Calculated properties

Compound & Space group & Method & net magnetic moment μ [μB per atom] \\
\hline
TlMo(PO$_{4}$)$_{3}$ & R$\bar{3}$ & r2SCAN meta-GGA & 0.00 \\
Pd$_{2}$GaSn$_{3}$ & Pcca & r2SCAN meta-GGA & 0.00 \\
Mg$_{2}$MnO$_{4}$ & P4$_{1}$22 & r2SCAN meta-GGA & 0.00 \\
LiGaSiTeS3 & P1 & r2SCAN meta-GGA & 0.00 \\